We ran HSE06 with r²SCAN's spin-orbit shift on PtTe2 on In2Se3-up (remark: unreliable, as it has next to no gap) and found that its computed lower sheet's gap is 1.50 eV and its computed upper sheet's gap is 0.646 eV.